- beta-Ga<sub>2</sub>O<sub>3</sub> in C2/m, No. 12, aluminum–calcium defect pair (Al<sub>Ga</sub>–Ca<sub>Ga</sub>), charge 0, spin 1/2, on the Ga site with 6 O at a mean 2.00 Å and the Ga site with 6 O at a mean 2.00 Å, about C1 symmetry, nucleus: Ca with 6 O at 2.14 to 2.32 Å, part of the defect, 2.32 Å from the atom with the most spin: HSE06 (remark: the isotropic part lacks core polarization) smallest-magnitude principal value of the ⁴³Ca hyperfine tensor 2.40 MHz, intermediate-magnitude principal value of the ⁴³Ca hyperfine tensor 2.89 MHz, Ca-43 hyperfine principal value with the largest modulus 2.94 MHz